- wurtzite GaN in P63mc, Fe on Ga's site next to interstitial N, charge +2, spin 2, about C1 symmetry, nucleus: Ga with 4 N at 1.93 to 1.96 Å, 3.2 Å from the atom with the most spin, mean of 2 alike: HSE (remark: may be spin-contaminated; the isotropic part lacks core polarization) A$_{iso}$(⁶⁹Ga) 8.09 MHz, axial hyperfine coupling constant b of ⁶⁹Ga (with A∥ = a + 2b) 1.42 MHz